At the LC-ωPBE-D3(BJ)/SMD//B3LYP-D4 level, H3O⁺-mediated Si–N hydrolysis in the SiN_x cluster model Si(NH2)F2-NHSiH3 in aqueous acid (associative pathway, 3 additional explicit waters, etchant concentration 1 mol/L) (remark: this method missed its lab check; the change with temperature is unreliable; probably overstates the barrier, as another protonated group would leave first; ωB97M-V's Si-N barriers are far below those from measured etch rates) shows a decadic logarithm of the Eyring–Polanyi rate per bond in s⁻¹ at 80 °C with etchant at 1 mol dm⁻³ of 5.5 and a decadic logarithm of the Eyring–Polanyi rate per bond in s⁻¹ at 160 °C with etchant at 1 mol dm⁻³ of 5.3.
At the PBE0-D3(BJ)/SMD//B3LYP-D4 level, the aqueous oxidation of the Ge-H bond of GeH(SiH3)F-H (a cluster model of SiGe) by H2O2 (3 further explicit waters, etchant at 1 mol/L, multistep oxidation) (remark: this method missed its lab check; the change with temperature is unreliable; ωB97M-V's barriers for Ge and SiGe are far above those from measured etch rates) shows a decadic logarithm of the Eyring–Polanyi rate per bond in s⁻¹ at 80 °C with etchant at 1 mol dm⁻³ of -7.3.
According to DLPNO-CCSD(T)/CBS//B3LYP-D4 plus ωB97M-V/SMD solvation, the aqueous cleavage of the Ge-O bond of GeH2(SiH3)-OH (a cluster model of SiGe) by OH⁻ (3 further explicit waters, etchant at 1 mol/L, associative path) (remark: this method missed its lab check; the change with temperature is unreliable) has a decadic logarithm of the Eyring–Polanyi rate per bond in s⁻¹ at 80 °C with etchant at 1 mol dm⁻³ of 4.1.
According to r2SCAN-D4/SMD//B3LYP-D4, OH⁻-mediated Si–N bond breaking in the Si(NHSiH3)F2-NHSiH3 cluster model of silicon nitride in water (associative pathway, 3 additional explicit waters, etchant concentration 1 mol/L) (remark: this method missed its lab check; the change with temperature is unreliable; ωB97M-V's Si-N barriers are far below those from measured etch rates) has a decadic logarithm of the Eyring–Polanyi rate per bond in s⁻¹ at 80 °C with etchant at 1 mol dm⁻³ of 5.9.